Calculated properties

- SiH<sub>2</sub>I* on Si-terminated tetragonal WSi<sub>2</sub>(112) precovered with 14.5 Si*/nm², 1.24 nm² cell: RPBE//rev-vdW-DF2 (remark: the same calculation in rev-vdW-DF2 missed its lab check on clean surfaces; an adsorbed state may be short-lived; the search may have missed a lower arrangement of the layer) formation energy (against SiH4(g), HI(g) and H2(g)) -1.03 eV
- initially unpassivated silver (111) surface with nitrogen adsorbed to an areal density of 6.9 atoms/nm², reaction N(g) → N(surface), 0.86 nm² cell: RPBE//r2SCAN+rVV10 (remark: r2SCAN+rVV10 missed its lab check; a rebuilt layer, which a real surface needn't reach) mean reaction energy (from zero up to this coverage) -2.09 eV
- an N vacancy with added 2 H near the interface of Si3N4 on the polar faces of Al0.25Ga0.75N, 1.4 Å into the Al0.25Ga0.75N from interface 1, the metal face, (0001), of Al0.25Ga0.75N against Si3N4: HISS (remark: one site in one model; its depth differs with its charge; the same calculation in HSE06 missed its lab check) transition level above valence band of Al0.25Ga0.75N (+1/-1) 4.06 eV
- TaN (Fm-3m), cleavage on the (100) plane, with a stepped cut in a cell of 3.11 × 6.22 Å: RPBE on rescaled r2SCAN geometries (remark: not checked against measurements; may be of another magnetic state; in r2SCAN the structure is unstable, or nearly so, even before it's strained; may depend on the slab's thickness; the clean faces are a reconstruction, which may need heat to form; the slab has begun to turn into another phase) relaxed work of separation (both faces together, for the lowest structure found in r2SCAN) 0.384 J/m²